Computed values

According to rev-vdW-DF2, Sr6Te2SeI6 (C2/m, No. 12) has a calculated band gap of 2.71 eV.

At the HSE12 level, the (100) surface of Fe10Si (C2/m) (14.9 Å film) shows a calculated band gap of 0.00 eV.

According to HSE06, the (10-10) surface of ScCuIn (P-62m) (12.7 Å film) has a calculated band gap of 0.00 eV.

At the PBEsol level, the (0001) surface of Sn2Se3 (R-3c) (9.7 Å film) shows a calculated band gap of 0.00 eV.

According to HISS, VNaF4 (P2_1/c, No. 14) has a calculated band gap of 4.72 eV.

According to WC, the (010) surface plane of Zn2SrCs2Se4 (C2/m, No. 12) (film thickness 4.2 Å) has a calculated band gap of 1.94 eV.

According to HISS, the (10-11) surface plane of Sc2Te3 (R-3c, No. 167) (film thickness 8.9 Å) has a calculated band gap of 1.93 eV.

According to HSE06, the (0001) surface plane of AlPdMg2 (P6_3/mmc, No. 194) (film thickness 8.6 Å) has a calculated band gap of 0.00 eV.

According to HSE06, the (100) surface plane of BaLi2SiTe4 (I-42m, No. 121) (film thickness 7.5 Å) has a calculated band gap of 2.48 eV.

According to PBEsol, RuVNb4 (P4/mmm, No. 123) has a calculated band gap of 0.00 eV.

According to BEEF-vdW, the (10-10) surface plane of Sn2NiPd (P-3m1, No. 164) (film thickness 10.4 Å) has a calculated band gap of 0.00 eV.

At the HSE06 level, the (110) surface of BaSr3Cu2 (C2/m) (12.5 Å film) shows a calculated band gap of 0.00 eV.